DFT results

When an In atom (bonded to 5 O at 2.02 to 2.37 Å) in InGaZnO4 quenched into the amorphous state at 270 K ps⁻¹ (defect-free, melt-quenched sample 8) is calculated with HSE06 on r2SCAN geometries (remark: such values missed their lab check, which had only other elements; a learned potential made the glass), the ¹¹⁵In nuclear quadrupole coupling constant (C_Q) is -165 MHz.